[r2SCAN] 4H-silicon carbide, C_i–Sc_Si pair, on the quasi-cubic site of Si, net spin 0 μB at charge -1 and 1 μB at charge -2 (remark: such barriers missed their lab check, and real ones can be far lower): classical capture barrier from the configuration-coordinate curves (electron capture at charge -1) = 0.01 eV, Marcus capture barrier (electron capture at charge -1) = 0.01 eV, Marcus capture barrier (hole capture at charge -2) = 2.17 eV
[DD-r²SCAN] α-alumina (#167), H_i–Ga_Al pair, net spin 1 μB at charge 0 and 0 μB at charge -1 (remark: one charge is never the lowest (negative U); such barriers missed their lab check, and real ones can be far lower): classical capture barrier from the configuration-coordinate curves (electron capture at charge 0) = 0.46 eV, Marcus capture barrier (electron capture at charge 0) = 0.43 eV, classical capture barrier from the configuration-coordinate curves (hole capture at charge -1) = 1.88 eV, Marcus capture barrier (hole capture at charge -1) = 1.11 eV
[DD-r²SCAN] Si (silicon), Mn_i–Au_Si pair, net spin 4 μB at charge 0 and 5 μB at charge -1 (remark: such barriers missed their lab check, and real ones can be far lower): classical capture barrier from the configuration-coordinate curves (electron capture at charge 0) = 0.21 eV, Marcus capture barrier (electron capture at charge 0) = 0.17 eV, Marcus capture barrier (hole capture at charge -1) = 1.56 eV
[r2SCAN] AlN (aluminum nitride), Fe_Al, net spin 4 μB at charge +1 and 5 μB at charge 0 (remark: such barriers missed their lab check, and real ones can be far lower): classical capture barrier from the configuration-coordinate curves (hole capture at charge 0) = 0.02 eV, Marcus capture barrier (hole capture at charge 0) = 0.02 eV
[r2SCAN] HfZrO4 (HZO) (#7), V_O–Sc_Hf pair, on the O site with 2 Hf + 2 Zr neighbours at a mean 2.19 Å, net spin 1 μB at charge 0 and 0 μB at charge -1, in a metastable form at charge 0 (remark: the host also self-traps holes; such barriers missed their lab check, and real ones can be far lower): classical capture barrier from the configuration-coordinate curves (hole capture at charge -1) = 1.82 eV, Marcus capture barrier (hole capture at charge -1) = 1.82 eV
[HSE06] monoclinic gallium oxide, V_Ga–Hf_Ga pair, on the Ga site with 4 O neighbours at a mean 1.84 Å and the Ga site with 4 O neighbours at a mean 1.84 Å, net spin 1 μB at charge -1 and 0 μB at charge -2, in a metastable form at charge -1 (remark: it has rearranged away from the named sites; one charge is never the lowest (negative U); the carrier changes its orbital on the way; such barriers missed their lab check, and real ones can be far lower): classical capture barrier from the configuration-coordinate curves (electron capture at charge -1) = 0.34 eV, Marcus capture barrier (electron capture at charge -1) = 0.47 eV
[HISS] monoclinic hafnium oxide (#14), V_O–Lu_Hf pair, on the O site with 3 Hf neighbours at a mean 2.08 Å, net spin 0 μB at charge -1 and 1 μB at charge -2 (remark: the pair isn't bound at some charges; such barriers missed their lab check, and real ones can be far lower): classical capture barrier from the configuration-coordinate curves (electron capture at charge -1) = 0.11 eV
[HISS] monoclinic ZrO2 (P21/c), Y on Zr's site, net spin 2 μB at charge +1 and 1 μB at charge 0, in a metastable form at charge +1 (remark: the same atoms are lower as another defect; the host also self-traps holes; from an extrapolated curve; such barriers missed their lab check, and real ones can be far lower): classical capture barrier from the configuration-coordinate curves (hole capture at charge 0) = 0.06 eV, Marcus capture barrier (hole capture at charge 0) = 0.07 eV